HISS run on UPt₂In (space group I4/mmm, #139) finished: average DOS within approximately ±0.4 eV of the Fermi level = 0.448 states/eV per atom, maximum local spin moment = 1.926 μB
SevenNet-l3i5 (machine-learned potential) run on ScNb₄Fe₅ (space group P4/mmm, #123), uniaxial strain ε = -1.2% along [100] finished: mean atomic volume = 15 Å³ per atom
RPA@r2SCAN run on MgNi₂Al (space group P4/mmm, #123) finished: heat of formation = -0.4 eV atom⁻¹
HSE06 run on Ba₃SSe₂ (space group Immm, #71), [001], [100] shear strain component = +4.5% finished: calculated smallest direct gap = 3.077 eV, hole eff. mass (directional harmonic avg.) = 0.524 m_e, E(ε) − E(0) = 8.186 meV per atom, shear component of the stress tensor = 1.660 GPa
PBEsol run on Ba2CN2H2 (space group P-3m1) finished: heat of formation = -0.7 eV atom⁻¹
HSE06 run on CdSc₄Ir₂ (space group R-3m, #166) finished: B0 = 115 GPa
PBEsol run on molybdenum mononitride (space group P6₃/mmc, #194), -0.5% isotropic strain within the (11-20) plane finished: average DOS within approximately ±0.2 eV of the Fermi level = 0.376 states/eV per atom, E(ε) − E(0) = 1.230 meV per atom, average in-plane normal stress (+ tensile, − compressive) = -4.077 GPa
PBEsol run on Ag4CuCl5 (space group R3m), +1.6% biaxial strain in the (0001) plane finished: mean atomic volume = 24 Å³ per atom
HSE06 run on NaLiGeTeO6 (space group R3), on the lattice of NaLiTiTeO6 finished: absorption edge at α = 10 μm⁻¹ = 5.669 eV, R(589 nm) = 7.106 %, optical constant n at 589 nm = 1.727, k (589 nm) = 0.000, optical constant n at 193 nm = 2.005, k (193 nm) = 0.397
HSE06 run on Sc2VPO8 (space group I-4m2), at 3 GPa finished: a = 6.660 angstrom, length of lattice vector c = 5.920 angstrom, mass density = 3.792 g/cm³, average distance from each atom to its closest neighbor = 1.698 angstrom, shortest center-to-vertex distance in the V coordination polyhedron = 1.684 angstrom, distance from V to its farthest first-shell neighbor = 1.684 angstrom
HSE06@PBE run on boron oxide-I, starting from the P3121 structure finished: calculated smallest direct gap = 8.789 eV
MACE-MPA-0 (machine-learned potential) run on CuAu₅In₂ (space group Pmm2, #25) finished: mean atomic volume = 18 Å³ per atom
r2SCAN+D3(BJ) run on Bi4Se3Te3 (space group R3m), +1.6% uniaxial strain along [11-20] finished: E(ε) − E(0) = 1.462 meV per atom, σ (uniaxial, tension positive) = 0.927 GPa
B3LYP run on C4H5NO4S (space group P-1), +4.5% biaxial strain in the (001) plane, other dimensions held finished: calculated bandgap energy = 5.4 eV
SevenNet-l3i5 (machine-learned potential) run on Sr₃Mg₄Y (space group P4/mmm, #123) finished: heat of formation = 0.0 eV atom⁻¹
rev-vdW-DF2 run on bismuth bromide (space group P2₁/c, #14), uniaxial strain ε = +0.5% along [010] finished: a = 6.834 angstrom, cell length b = 12.45 angstrom, length of lattice vector c = 7.134 angstrom, mass density = 5.227 g/cm³, average distance from each atom to its closest neighbor = 2.892 angstrom, shortest center-to-vertex distance in the Bi coordination polyhedron = 2.890 angstrom
PET-OMat-S (machine-learned potential) run on Cs2InCrCl6 (space group Fm-3m) (remark: not the ground state) finished: heat of formation = -1.6 eV atom⁻¹
HSE06 run on MgCd₄S₄Te (space group I-4m2, #119) finished: calculated bandgap energy = 1.5 eV
r2SCAN run on MgHg₂S₃ (space group Cm, #8), Imm2-ordered finished: mean atomic volume = 25 Å³ per atom
optB88-vdW run on CrMoPt₂Ni₁₂ (space group Cmmm, #65), [001], [010] shear strain component = +4.5% finished: average DOS within approximately ±0.4 eV of the Fermi level = 1.392 states/eV per atom, spin polarization near EF = 13.98 %, maximum local spin moment = 1.627 μB
HSE06+D3 run on rhombohedral sulfur, external pressure of 0.5 GPa finished: wavenumber of the lowest-lying optical phonon at the Brillouin zone centre (negative if imaginary) = 76.93 cm^-1
HSE06 run on CaSbO3 (space group R-3) finished: absorption edge at α = 10 μm⁻¹ = 3.126 eV, R(589 nm) = 16.02 %, optical constant n at 589 nm = 2.335, k (589 nm) = 0.000, optical constant n at 193 nm = 2.214, k (193 nm) = 0.862
HSE06 run on RbCl₂ (space group I4/mmm, #139), +3% biaxial strain in (110), no Poisson relaxation finished: calculated smallest direct gap = 4.330 eV, E(ε) − E(0) = 4.043 meV per atom, average in-plane normal stress (+ tensile, − compressive) = 0.518 GPa
r2SCAN run on InCuPbS₃ (space group Ama2, #40) finished: mass density = 6.350 g/cm³, average distance from each atom to its closest neighbor = 2.456 angstrom, a = 10.36 angstrom, cell length b = 12.62 angstrom, length of lattice vector c = 3.855 angstrom, average distance from the Pb site to its 6 nearest neighbors = 3.115 angstrom
r2SCAN run on HfTi₃Si₂Ge₂ (space group Pm, #6), uniaxial strain ε = +1% along [001] finished: a = 5.097 angstrom, cell length b = 3.702 angstrom, length of lattice vector c = 6.784 angstrom, mass density = 6.792 g/cm³, average distance from each atom to its closest neighbor = 2.545 angstrom, shortest center-to-vertex distance in the Si coordination polyhedron = 2.402 angstrom
LDA run on Mo₂S₂SeTe, two-dimensional structure, strained +2.4% along both in-plane axes (remark: doubtful) finished: E_vac − E_VBM = 5.9 eV
SOGGA run on V₃NbW₂Ag₂ (space group Pmm2, #25), external pressure of 3 GPa finished: mean atomic volume = 15 Å³ per atom
LDA run on CsCl-type CoGa, uniaxial strain ε = +2.4% along [001] finished: average DOS within approximately ±0.2 eV of the Fermi level = 0.581 states/eV per atom, ⟨vF⟩ = 3.019 10⁵ m/s, E(ε) − E(0) = 0.442 meV per atom, σ (uniaxial, tension positive) = 0.777 GPa
MGGAC run on tantalum arsenide (space group Pnma, #62) finished: R(589 nm) = 45.40 %, optical constant n at 589 nm = 3.484, k (589 nm) = 2.327, optical constant n at 193 nm = 2.419, k (193 nm) = 2.364
BEEF-vdW run on MgHg₄S₂Se₃ (space group R3m, #160), -2.25% biaxial strain in (0001), no Poisson relaxation finished: E(ε) − E(0) = 9.336 meV per atom, average in-plane normal stress (+ tensile, − compressive) = -2.342 GPa
PBEsol run on TiCo₅ (space group F-43m, #216), +2.25% biaxial strain in (001), no Poisson relaxation (remark: doubtful) finished: average DOS within approximately ±0.2 eV of the Fermi level = 1.252 states/eV per atom, spin polarization near EF = -70.83 %, maximum local spin moment = 1.687 μB, magnetocrystalline anisotropy energy (positive for an easy axis) = -0.025 meV per atom, volumetric magnetocrystalline anisotropy Kmc (positive for easy axis, negative for easy plane) = -0.337 MJ/m³, orbital magnetic moment of the most magnetic element = 0.069 μB
PET-OMAD-S (machine-learned potential) run on Zn₂Si₂SbPAs₂ (space group C2, #5) finished: wavenumber of the lowest-lying optical phonon at the Brillouin zone centre (negative if imaginary) = 72.45 cm^-1